Calculated properties

Crystal, Symmetry, Case, Functional, Remark, Static k value
H6PdSr, R-3m, -0.75% uniaxial strain along [0001], r2SCAN meta-GGA, -, 12.6
HgMgSe2Te2Zn2, C2, -, r2SCAN meta-GGA, -, 11.6
AsCdP3Si2Zn, P1, -, r2SCAN meta-GGA, -, 12.1
orthorhombic AgAlO2, -, -3.6% biaxial strain in the (001) plane, DFT (PBEsol), doubtful, 9.4
Be2CdSSe2, Cmc21, -, DFT (PBEsol), -, 9.0
In2NbO8Ta, P2, +1.5% biaxial strain in the (010) plane, r2SCAN+D3(BJ), -, 19.1
MgHgS2, R-3m, -, r2SCAN meta-GGA, -, 8.1
NaYOsH6, F-43m, at 12 GPa, DFT (PBEsol), -, 10.2